DFT results

rev-vdW-DF2//r2SCAN+rVV10 predicts that the removal of one surface atom as NH3(g) on β-Si3N4(0001) with 6.0 F and 6.0 NH per nm², after adsorbing 1.3 HF per nm² (1.50 nm² cell) (remark: not checked against measurements; a rebuilt layer, which a real surface needn't reach; an upper bound) has a ΔE_rem (minimum over sites found, any ligands supplied by the surface) of 3.62 eV.